DFT results

[r2SCAN meta-GGA] tetragonal TaV2AuN [P4/mmm]: interband ε2 (3 eV) = 15, interband ε2 (5 eV) = 7.2
[r2SCAN meta-GGA] tetragonal SmPt2Si2 [P4/nmm]: interband ε2 (3 eV) = 9.9, interband ε2 (5 eV) = 9.0
[r2SCAN meta-GGA] monoclinic Y2HfZrP4 [P2/m]: interband ε2 (3 eV) = 10, interband ε2 (5 eV) = 10
[r2SCAN meta-GGA] tetragonal SrScAu [P4/nmm]: interband ε2 (0.5 eV) = 42, interband ε2 (0.75 eV) = 22, interband ε2 (1 eV) = 19, interband ε2 (1.25 eV) = 14, interband ε2 (1.5 eV) = 18, interband ε2 (2 eV) = 14
[r2SCAN meta-GGA] orthorhombic MgZr6Bi [Amm2]: interband ε2 (0.5 eV) = 82, interband ε2 (0.75 eV) = 66, interband ε2 (1 eV) = 51, interband ε2 (1.25 eV) = 39, interband ε2 (1.5 eV) = 33, interband ε2 (2 eV) = 23
[r2SCAN meta-GGA] Pd5Bi6 [Immm]: interband ε2 (0.5 eV) = 100, interband ε2 (0.75 eV) = 56, interband ε2 (1 eV) = 34, interband ε2 (1.25 eV) = 28, interband ε2 (1.5 eV) = 26, interband ε2 (2 eV) = 16
[r2SCAN meta-GGA] orthorhombic ScW6Mo5 [Immm]: interband ε2 (3 eV) = 22, interband ε2 (5 eV) = 21
[r2SCAN meta-GGA] tetragonal MgIr2Si [P4/mmm]: interband ε2 (3 eV) = 13, interband ε2 (5 eV) = 7.4
[r2SCAN meta-GGA] TaMoIr6 [P4/mmm]: interband ε2 (3 eV) = 31, interband ε2 (5 eV) = 13
[r2SCAN meta-GGA] orthorhombic V13Rh3 [Amm2]: interband ε2 (0.5 eV) = 111, interband ε2 (0.75 eV) = 88, interband ε2 (1 eV) = 66, interband ε2 (1.25 eV) = 48, interband ε2 (1.5 eV) = 40, interband ε2 (2 eV) = 28
[r2SCAN+rVV10] Ba2ScMg2Bi4 [C2/m]: interband ε2 (0.5 eV) = 4.9, interband ε2 (0.75 eV) = 3.6, interband ε2 (1 eV) = 5.6, interband ε2 (1.25 eV) = 6.5, interband ε2 (1.5 eV) = 9.3, interband ε2 (2 eV) = 11
[r2SCAN meta-GGA] WMnPd6 [P4/mmm]: interband ε2 (3 eV) = 24, interband ε2 (5 eV) = 6.5
[r2SCAN meta-GGA] tetragonal Ti2PdAu [P4/mmm]: interband ε2 (0.5 eV) = 98, interband ε2 (0.75 eV) = 49, interband ε2 (1 eV) = 35, interband ε2 (1.25 eV) = 25, interband ε2 (1.5 eV) = 18, interband ε2 (2 eV) = 14
[r2SCAN meta-GGA] tetragonal MgPd6Al [P4/mmm]: interband ε2 (3 eV) = 10, interband ε2 (5 eV) = 5.0
[r2SCAN meta-GGA] orthorhombic LaSc2Ga4 [Immm]: interband ε2 (0.5 eV) = 34, interband ε2 (0.75 eV) = 24, interband ε2 (1 eV) = 25, interband ε2 (1.25 eV) = 26, interband ε2 (1.5 eV) = 25, interband ε2 (2 eV) = 14
[r2SCAN meta-GGA] tetragonal TiNb2Rh9 [P4/mmm]: interband ε2 (3 eV) = 39, interband ε2 (5 eV) = 8.3
[r2SCAN meta-GGA] cubic LiYCuIn [F-43m]: interband ε2 (0.5 eV) = 0.41, interband ε2 (0.75 eV) = 20, interband ε2 (1 eV) = 34, interband ε2 (1.25 eV) = 27, interband ε2 (1.5 eV) = 21, interband ε2 (2 eV) = 15
[r2SCAN meta-GGA] tetragonal ScAu4Zn3 [P4/mmm]: interband ε2 (3 eV) = 11, interband ε2 (5 eV) = 5.7
[r2SCAN meta-GGA] orthorhombic Sr2Cu3P4 [Ibam]: interband ε2 (0.5 eV) = 7.0, interband ε2 (0.75 eV) = 3.1, interband ε2 (1 eV) = 2.7, interband ε2 (1.25 eV) = 3.3, interband ε2 (1.5 eV) = 5.1, interband ε2 (2 eV) = 8.5
[r2SCAN meta-GGA] tetragonal VZnAl2 [P4/mmm]: interband ε2 (3 eV) = 16, interband ε2 (5 eV) = 16
[r2SCAN meta-GGA] cubic YCu6O8 [Fm-3m]: interband ε2 (0.5 eV) = 12, interband ε2 (0.75 eV) = 7.5, interband ε2 (1 eV) = 8.7, interband ε2 (1.25 eV) = 7.7, interband ε2 (1.5 eV) = 5.9, interband ε2 (2 eV) = 4.7
[r2SCAN meta-GGA] Y2ScCu [Pnma]: interband ε2 (0.5 eV) = 50, interband ε2 (0.75 eV) = 42, interband ε2 (1 eV) = 34, interband ε2 (1.25 eV) = 31, interband ε2 (1.5 eV) = 27, interband ε2 (2 eV) = 19
[r2SCAN meta-GGA] Hf2Pd9Ga [P4/mmm]: interband ε2 (0.5 eV) = 32, interband ε2 (0.75 eV) = 20, interband ε2 (1 eV) = 17, interband ε2 (1.25 eV) = 15, interband ε2 (1.5 eV) = 21, interband ε2 (2 eV) = 36
[r2SCAN meta-GGA] tetragonal CaZrTaIr2 [I-4m2]: interband ε2 (3 eV) = 11, interband ε2 (5 eV) = 12